First-principles data

Hᵢ× in hexagonal lanthanum oxysulphide (30-atom cell) was studied in DFT (LDA), where its calculated largest spacing between adjacent energy levels near the Fermi level equals 2.287 eV and its calculated gap between the highest occupied and lowest unoccupied levels equals 0.160 eV.
Mn_Ni× in MnNiF₄ (space group #65) (24-atom cell) was studied in hybrid DFT (HSE06) (remark: doubtful), where its calculated largest spacing between adjacent energy levels near the Fermi level equals 4.281 eV.
In the lab, FeSi (P213) shows a band gap of 0.05 eV (B20, at low temperature, approximate). Within HSEsol, B20 iron monosilicide is found to have a calculated largest spacing between adjacent energy levels near the Fermi level of 1.450 eV and a calculated gap between the highest occupied and lowest unoccupied levels of 1.450 eV.
Within HSE06@PBE, P substituting for N (site 2 of 6) in Ga5AlN6 (space group P3m1) (1 in 24) is found to have a calculated largest spacing between adjacent energy levels near the Fermi level of 2.363 eV and a calculated gap between the highest occupied and lowest unoccupied levels of 2.363 eV.
Within DFT-PBEsol, In_Sc× in ordered Sc₀.₂₅In₀.₂₅Al₀.₅N (space group #160) (32-atom cell) is found to have a calculated largest spacing between adjacent energy levels near the Fermi level of 1.729 eV and a calculated gap between the highest occupied and lowest unoccupied levels of 1.729 eV.
Within HSEsol, Sb_Se in ordered WS₁.₅Se₀.₅ (space group #164) (1 in 6) (remark: doubtful: the moment doesn't fit the electron count, so bands are partly filled on this k-mesh) is found to have a calculated largest spacing between adjacent energy levels near the Fermi level of 1.107 eV, a calculated gap between the highest occupied and lowest unoccupied levels of 0.000 eV, a total magnetic moment per cell of 0.770 Bohr magnetons and a largest local spin magnetic moment μ_spin of 0.161 Bohr magnetons.
Ag_Ca (6-fold site) in Ca₂AsCl (space group #156) (under +1.5% of biaxial strain in the (0001) plane (on the ordered crystal's own axes), 1 in 18) was studied in DFT-PBE, where its calculated largest spacing between adjacent energy levels near the Fermi level equals 1.576 eV and its calculated gap between the highest occupied and lowest unoccupied levels equals 0.000 eV.
Within DFT (LDA), ordered Sn₀.₁Si₀.₄Ge₀.₅ (space group #8) is found to have a calculated largest spacing between adjacent energy levels near the Fermi level of 0.371 eV and a calculated gap between the highest occupied and lowest unoccupied levels of 0.371 eV.